Computed values

DD-PBE0 on HSE06 geometries predicts that interstitial O in HfO2 [Pca21] (charge +1, spin 1/2, about C1 symmetry) (remark: this charge is never the stable one; the electron may be partly the host's own) has a net spin on all the Hf atoms of -0.01 electrons and a net spin on all the O atoms of 1.01 electrons.